First-principles data

Within DFT-r2SCAN, the Zr6FeSb2(11-20) surface (P-62m) (top layer 2 Zr, then FeSb2 and, on the other side, top layer Zr, then 2 Zr) is found to have a mean surface energy of 1.51 J/m² and a mean tensile surface stress averaged over directions of 0.7 N/m.
A Te-on-Se antisite defect (Te_Se) in Mg2TeSe (Cm) (site at 0.93 0 0.29, multiplicity 2, Wyckoff letter a) was studied in r²SCAN+rVV10 with HSE06 band edges, where its unpaired electrons (charge +1) equals 1 and its unpaired electrons (charge 0) equals 0.00.
the MnZr(BO3)2(10-14) surface (R-3) (top layer O, then O and MnZrB2O2) was studied in r²SCAN+U, where its outer atoms move out from slab middle (O) equals -0.12 Å.
Within DFT-r2SCAN, the MgHgO2(11-26) surface (R-3m) (top layer O, then MgHg) is found to have a filled surface states above valence top of 0.83 eV and a tensile surface stress averaged over directions of -0.7 N/m.